First-principles data

| Compound | Space group | Method | Result |
|---|---|---|---|
| AgZnGe | F-43m | DFT (PBEsol) | incompressibility 82 GPa |
| AlAsSiSe | P3m1 | r2SCAN+D3(BJ) | heat of formation -0.5 eV/atom |